Simulation summary

[ωB97X-D3(BJ)] gaseous Rh(iPr-amd)(C2H4), name: (N,N'-diisopropylacetamidinato)(ethylene)rhodium: shortest Rh–N bond length (central atom to ligand) = 2.003 Å, longest Rh–N distance from the central atom to a ligand = 2.081 Å, shortest Rh–C bond length (central atom to ligand) = 2.073 Å, longest Rh–C distance from the central atom to a ligand = 2.090 Å, smallest C2H4-Rh-N angle = 109 degrees, largest C2H4-Rh-N angle = 172 degrees